First-principles data

According to r2SCAN+rVV10, the reaction Ti-O + H2 → Ti-H + H-O of one molecule with one Ti-O bond in SrTiO3 with an amorphous structure (at a single typical bond 1.99 Å long, where the attacked titanium has 5 Ti–O bonds and the leaving oxygen has 2 O–Ti and 2 O–Sr bonds, the reacting one at 86°, 97° and 101° to the others) (remark: a learned potential made the glass; other bonds change too; reducing the cations instead may be far more favourable) has a zero-point contribution to the energy of reaction (referenced to the isolated molecule and pristine glass) of 0.22 eV.

At the r2SCAN+rVV10 level, the etch step (*Ge)(*GeH)(*Si)SiH + Cl2(g) → (*Ge)(*GeH)SiHCl + *SiCl (Cl2 breaking the Si-Si back bond) on Si0.5Ge0.5(100)-(2×1), with one H on each dimer atom (at the Si that starts bonded to H at 1.49, Si at 2.36, Ge at 2.40 and Ge at 2.45 Å, whose 2.36 Å bond breaks, 1.22 nm² cell) (remark: one random arrangement of the alloy) shows a ZPE(product) − ZPE(separated reactants) of 0.05 eV.

At the r2SCAN+rVV10 level, the reaction Si2H5* + H* → SiH2* + SiH4(g) (elimination from an adsorbed fragment; the group's SiH3 leaves with the other site's H) at two bonded surface atoms (Ge-Si2H5 and Ge-H) on Ge(110) with H termination away from the reaction site (in-plane supercell area 1.36 nm²) (remark: other bonds change too) shows a ZPE correction to the reaction energy, with separated products as the final state of -0.03 eV.

At the r2SCAN+rVV10 level, the ligand transfer F* + PCl3 → Cl* + PFCl2, which hands Cl to a top Li atom (originally bonded to 5 F) on LiF surface with (100) orientation (1.18 nm² slab cell) (remark: the product has a lower form) shows a reaction ZPE change, ΔZPE_rxn (separated products minus separated reactants) of 0.04 eV.

At the r2SCAN+rVV10 level, the reaction Si-N + HCl → Si-Cl + H-N of one molecule with one Si-N bond in amorphous Si2N2O (at one 1.73 Å bond picked for a low transition state, with the attacked Si bonded to 1 O and 3 N, and the leaving N to 3 Si at angles of 93° and 156° to the bond) (remark: a learned potential made the glass; the attacked bond doesn't fully break) shows a zero-point contribution to the energy of reaction (referenced to the isolated molecule and pristine glass) of 0.17 eV.

At the r2SCAN+rVV10 level, the reaction Si-O + H2S → Si-SH + H-O of one molecule with one Si-O bond in HfSiO4 with an amorphous structure (at a 1.66 Å scissile bond chosen as representative, where the attacked silicon has 4 O ligands and the leaving oxygen binds 1 Si and 2 Hf at 100° and 101° to the bond) (remark: a learned potential made the glass; other bonds change too) shows a zero-point contribution to the energy of reaction (referenced to the isolated molecule and pristine glass) of 0.16 eV.

According to r2SCAN+rVV10, the reaction I* + H* → HI(g) (recombinative desorption) at two top atoms that face each other across a trough (Ge-I and Sn-H) on otherwise H-covered Ge(110) (1.36 nm² cell) has a ZPE correction to the reaction energy, with separated products as the final state of -0.07 eV.